First-principles data

## Al9Pd3Sm (No. 155), temperature: melting, phases: both
ab initio molecular dynamics (r²SCAN, at a learned potential's melting point) results
volume of the solid at the calculated melting point from ab initio molecular dynamics: 18.50 A^3/atom

## Cu3Ba3Ge20 (No. 223), temperature: melting, phases: both
ab initio molecular dynamics (r²SCAN, at a learned potential's melting point) results
volume of the solid at the calculated melting point from ab initio molecular dynamics: 23.89 A^3/atom

## AgSc3 (No. 74), temperature: melting, phases: both
ab initio molecular dynamics (r²SCAN, at a learned potential's melting point) results
volume of the solid at the calculated melting point from ab initio molecular dynamics: 23.03 A^3/atom